First-principles data

r2SCAN+D4 predicts that BaBi<sub>2</sub>O<sub>4</sub> (R-3m) has a conduction-band effective mass of 1.86 m_0.
DFT-r2SCAN gives Cu<sub>4</sub>SrCS (P-6m2) an electronic density of states near the Fermi level (within about 0.2 eV) of 0.211 states/eV per atom.
PET-OMAD-S (machine-learned potential) gives Hf<sub>2</sub>ZrSn<sub>2</sub>Se<sub>10</sub> (P-3m1) (remark: doubtful: it includes the strain energy of another functional's geometry) an enthalpy of formation of -0.93 eV atom⁻¹.
MS-B86bl gives MnCo<sub>2</sub>Pb (Fm-3m) a V/N of 14.0 Å3/atom.
DFT-PBEsol gives V4InC2As (P-6m2) an elastic constant C<sub>33</sub> of 319.3 GPa, an elastic constant C<sub>44</sub> of 141.1 GPa, a Voigt-Reuss-Hill Poisson ratio ν<sub>VRH</sub> of 0.239, an aggregate compressional wave velocity V<sub>P</sub> of 7.019 km/s, a shear sound speed (polycrystalline) of 4.109 km/s and a θ<sub>D</sub>^el of 588.5 K.
r2SCAN+D3(BJ) predicts that C<sub>14</sub>H<sub>14</sub>B<sub>2</sub>N<sub>2</sub>O<sub>12</sub>Pt (P-1) (at 3 GPa) has a lowest ω<sub>opt</sub>(Γ) (< 0 if imaginary) of 43.84 1/cm.
DFT-r2SCAN gives AuAgF5 (P-1) a length of lattice vector a of 4.025 Å, a b-axis lattice constant of 4.703 Å, a unit-cell parameter c of 6.004 Å, a crystal density of 6.258 g/cm^3 and a mean NN distance of 1.964 Å.
DFT-PBEsol predicts that cubic Gd1 La6 Se8 (#225) (-3.6% biaxial strain in the (001) plane) has a net magnetization of 0.45 Bohr magnetons per atom.
WC predicts that CoPt2 (I4/mmm) (on the lattice of CoCu2) has an electronic density of states near the Fermi level (within about 0.2 eV) of 0.872 states/eV per atom, a Fermi velocity averaged over the Fermi surface of 4.905 10⁵ m/s, a near-E<sub>F</sub> spin polarization of -9.17 % and a maximum spin magnetic moment on a single atom of 1.612 μB.
r2SCAN+D3(BJ) gives C<sub>6</sub>H<sub>7</sub>NTe<sub>3</sub> (P2<sub>1</sub>/m) an enthalpy of formation of 0.18 eV atom⁻¹.
DFT-r2SCAN predicts that Ti<sub>2</sub>Co<sub>3</sub>NiAl<sub>10</sub> (Amm2) (-0.8% uniaxial strain along [010]) has a longest center-to-vertex distance in the Al coordination polyhedron of 3.006 Å and an average transverse strain of 0.157 %.
DFT-PBEsol gives MgY<sub>5</sub>Mn<sub>3</sub>Ni<sub>3</sub> (Imm2) (on the lattice of MgSc5Mn3Ni3) an electronic density of states near the Fermi level (within about 0.4 eV) of 1.155 states/eV per atom, a near-E<sub>F</sub> spin polarization of -54.34 % and a maximum spin magnetic moment on a single atom of 2.557 μB.